Calculated properties

compound & case & theory & result \\
\hline
[Sc(OH)$_{3}$(H$_{2}$O)$_{3}$] dissolved in water & distorted octahedral singlet complex & ωB97M-V/SMD//B3LYP-D4 with no outer waters & intrinsic atomic orbital partial charge on scandium 1.32 e; average IAO charge per hydroxide ligand -0.58 e; mean IAO fragment charge per aquo ligand 0.14 e; IAO partial charge of the most positively charged hydrogen atom 0.431 e \\
aqueous-phase [Sc(C$_{2}$H$_{6}$O$_{7}$P$_{2}$)(H$_{2}$O)$_{5}$]+ & capped trigonal prismatic, singlet, ligand bound by 2 phosphoryl O, protonated at alcohol O and phosphoryl O ×2; ligand, in any protonation state: 1-hydroxyethane-1,1-diphosphonate & ωB97M-V/SMD//B3LYP-D4 with no outer waters & intrinsic atomic orbital partial charge on scandium 1.42 e; intrinsic atomic orbital charge on the 1-hydroxyethane-1,1-diphosphonate ligand -1.22 e; mean IAO fragment charge per aquo ligand 0.16 e; IAO partial charge of the most positively charged hydrogen atom 0.441 e \\
[Sc(C$_{2}$H$_{5}$O$_{7}$P$_{2}$)(OH)(H$_{2}$O)$_{3}$]⁻ anion in water & distorted octahedral, singlet, ligand bound by 2 phosphoryl O, protonated at alcohol O and phosphoryl O; ligand, in any protonation state: 1-hydroxyethane-1,1-diphosphonate & ωB97M-V/SMD//B3LYP-D4 with no outer waters & intrinsic atomic orbital partial charge on scandium 1.32 e; intrinsic atomic orbital charge on the 1-hydroxyethane-1,1-diphosphonate ligand -2.21 e; mean IAO fragment charge per aquo ligand 0.14 e; hydroxide ligand IAO charge -0.52 e; IAO partial charge of the most positively charged hydrogen atom 0.438 e \\
aqueous [Sc(OH)(H2O)5]²⁺ & octahedral, singlet & ωB97M-V/SMD//B3LYP-D4 with no outer waters & intrinsic atomic orbital partial charge on scandium 1.42 e; mean IAO fragment charge per aquo ligand 0.20 e; hydroxide ligand IAO charge -0.40 e; IAO partial charge of the most positively charged hydrogen atom 0.446 e \\